indium gallium zinc oxide (R3m)
functional: HSE06
calculated band-gap energy: 3.05 eV
observed: ZnInGaO4 (phase not stated): band gap 3.4 eV

CrB-type nickel monoboride(111) surface
functional: r2SCAN
r2SCAN-calculated energy of nondissociative adsorption of N2: -0.14 eV

ThPt2Si2 (P4/nmm), V_Pt (q = 0), Pt-rich
functional: r2SCAN
ΔEf: 2.13 eV

Mg2TaN3 (C2/m)
functional: r2SCAN
net magnetic moment μ: 0.00 μB per atom

ZrTiInN (P6_3mc)
functional: r2SCAN
B0: 146 GPa

Hf2CSe (P63/mmc)
functional: r2SCAN+rVV10
mean atomic volume: 15.7 Å³ per atom

Pt8Cd(411) surface (I4/mmm)
functional: r2SCAN
surface energy σ: 1.70 J m-2

Na2ZnTe2 (Ibam)
functional: r2SCAN
ΔHf: -0.90 eV atom⁻¹

Li4CaP2 (R-3m)
functional: r2SCAN
mean atomic volume: 16.6 Å³ per atom

La3BeInS7 (P63), (0001) surface
functional: r2SCAN
remark: may be polar
surface energy σ: 0.56 J m-2

CaC (C2/m)
functional: rev-vdW-DF2
ΔHf: -0.08 eV atom⁻¹

Ti2CAs (P6_3/mmc)
functional: r2SCAN
ΔHf: -1.01 eV atom⁻¹